Sc3Hf2AlRh6 (Immm); TM; density of electronic states g(E) within roughly 0.4 eV on either side of the Fermi level: 0.589 states/eV per atom
ordered In0.4Ga0.6P0.6As0.4 (R3m); LDA; calculated E_g: 0.00 eV